Simulation summary

Cd2Hg3Se2Te3 (Imm2) by DFT (PBEsol) → lowest ω_opt(Γ) (< 0 if imaginary) 18.41 cm-1